| crystal | space group | system | method | remark | ²⁷Al nuclear quadrupole coupling constant (NQCC) [MHz] | EFG asymmetry parameter η | ∫(ρ↑ − ρ↓) dV over the atom's Voronoi cell [electrons] | s contribution to the site's PAW-sphere spin magnetisation [electrons] | integrated p spin density inside the atomic PAW sphere [electrons] |
|---|---|---|---|---|---|---|---|---|---|
| wurtzite aluminium nitride | P6₃mc, no. 186 | As-for-Al substitution, charge +1, spin 1/2, about Cs symmetry, nucleus: Al with 4 N at 1.88 to 1.90 Å, 8.01 Å from the atom with the most spin, mean of 2 alike | HSE06 hybrid DFT | this charge is never the stable one | 1.76 | 0.74 | 0.002 | 0.001 | 0.001 |